DFT results

Within PBEsol, monoclinic ordered Si1.5Ge0.5C3 (space group Cm) is found to have a volume of 10 Å³/atom.